First-principles data

With rev-vdW-DF2, we obtain for CH3CH2CH2CH3 adsorbed on the Pt(111) surface (remark: this method missed its lab check) a ΔE_ads (negative for stable adsorption) of -0.56 eV and a formation energy relative to CH4(g) and H2(g) of 1.39 eV.
Calculations on Mo(NMe2)4 adsorbed on amorphous Si3N4 with 4.3 NH2 and 4.3 NH per nm² (coverage 0.86 per nm², intact) with rev-vdW-DF2//r2SCAN+rVV10 (remark: not checked against measurements; partly dissociated, with a bond stretched by over 18%; one small patch, and a learned potential made the glass; the surface is metastable, as it has a lower form; a bond of the surface opens) yield a binding energy to the surface (negative if bound) of -1.04 eV.
With HSE06-D3//r2SCAN+rVV10, we obtain for ReO3Me adsorbed on α-cristobalite SiO2(101) with 4.9 single silanols per nm² (coverage 0.61 per nm², intact) (remark: the same calculation in r2SCAN+rVV10 missed its lab check) a binding energy to the surface (negative if bound) of -0.77 eV.
With RPA+rSE@PBEsol//r2SCAN+rVV10, we obtain for H2O/hydroxylated bixbyite In2O3(111), bridging OH density 3.4 nm⁻² (coverage 0.56 per nm², intact) (remark: not checked against measurements) a binding energy to the surface (negative if bound) of -1.05 eV.
Calculations on SiMe3(NH2) adsorbed on bare Cu(111) (coverage 1.14 per nm², intact) with r2SCAN+rVV10 (remark: this method missed its lab check) yield a binding energy to the surface (negative if bound) of -1.01 eV.
Calculations on CHF3 on Si(100)-(2×1) with each dimer atom capped by a single Cl (coverage 0.85 per nm², intact) with HSE06-D3//r2SCAN+rVV10 (remark: not checked against measurements) yield a binding energy to the surface (negative if bound) of -0.15 eV.
Calculations on Al/Ni-terminated NiAl(110) with adsorbed N(CH3)3 with optB88-vdW//rev-vdW-DF2 (remark: the same calculation in rev-vdW-DF2 missed its lab check) yield a ΔE_ads (negative for stable adsorption) of -1.09 eV and a ΔEf (vs. CH4(g), NH3(g), H2(g)) of 1.52 eV.
Calculations on Cl adatom on Rh(111) precovered with 7.0 Cl atoms per nm² (1.01 nm² cell) with optB88-vdW//rev-vdW-DF2 (remark: the same calculation in rev-vdW-DF2 missed its lab check on clean surfaces) yield a ΔE_ads (negative for stable adsorption) of -2.53 eV and a change in E_ads with respect to the pristine surface (positive = less strongly bound) of 0.99 eV.
With r2SCAN+rVV10//rev-vdW-DF2, we obtain for SiCl3F adspecies on the Si termination of Mo3Si(110) (remark: the same calculation in rev-vdW-DF2 missed its lab check) a ΔE_ads (negative for stable adsorption) of -0.45 eV and a formation energy relative to HF(g), SiH4(g), HCl(g) and H2(g) of -4.32 eV.
Calculations on CF2 on rutile TiO2(110) with a chlorinated surface of 2.6 terminal and 2.6 bridging Cl per nm² (coverage 0.87 per nm², intact) with RPBE-D3//r2SCAN+rVV10 (remark: not checked against measurements; the gap nearly closes, so it's sensitive to the cell and method; depends on the slab's thickness; a bond of the surface opens) yield a binding energy to the surface (negative if bound) of -1.21 eV.
Calculations on Ru(PhEt)(chd) adsorbed on Ru(0001) precovered with 7.5 O per nm² (1.59 nm² cell, PhEt: ethylbenzene, chd: 1,3-cyclohexadiene) with optB88-vdW//rev-vdW-DF2 (remark: the same calculation in rev-vdW-DF2 missed its lab check on clean surfaces) yield a ΔE_ads (negative for stable adsorption) of -1.50 eV and a change in E_ads with respect to the pristine surface (positive = less strongly bound) of 0.35 eV.
With rev-vdW-DF2//r2SCAN+rVV10, we obtain for O3/Cl/Si0.5Ge0.5(100)-(2×1) with 1 ML Cl, i.e. one Cl per surface dimer atom (coverage 0.82 per nm², intact) (remark: not checked against measurements; one random arrangement of the alloy; at best metastable, as a reacted form is lower in r2SCAN+rVV10; a bond of the surface opens) a binding energy to the surface (negative if bound) of -1.28 eV.
With rev-vdW-DF2//r2SCAN+rVV10, we obtain for TiF4/fluorinated α-Al2O3(0001) (15.3 bridging F nm⁻²) (coverage 0.73 per nm², intact) (remark: not checked against measurements) a binding energy to the surface (negative if bound) of -0.18 eV.
With r2SCAN+rVV10//rev-vdW-DF2, we obtain for SiH3Cl adsorbed on the silicon-terminated (112) face of tetragonal MoSi2 already carrying 16.9 silicon adatoms per square nanometer (1.24 nm² cell) (remark: the same calculation in rev-vdW-DF2 missed its lab check on clean surfaces; the surface itself rearranges; the layer rearranges into a lower form than its reference; the layer has a lower arrangement that the search missed) a ΔE_ads (negative for stable adsorption) of -0.40 eV and a change in E_ads with respect to the pristine surface (positive = less strongly bound) of -0.05 eV.
Calculations on CH2 adsorbed on bare Ge(100), with buckled dimers (p(2×2)) (coverage 0.78 per nm², intact) with r2SCAN+rVV10 (remark: this method missed its lab check; at best metastable, as a reacted form is lower in r2SCAN+rVV10) yield a binding energy to the surface (negative if bound) of -3.78 eV.
Calculations on WO2I adsorbed on the W(110) surface with optB88-vdW//rev-vdW-DF2 (remark: the same calculation in rev-vdW-DF2 missed its lab check; some starts fell apart, so it may be short-lived) yield a ΔE_ads (negative for stable adsorption) of -5.37 eV and an energy of formation from W(s), HI(g), H2O(g) and H2(g) of -3.92 eV.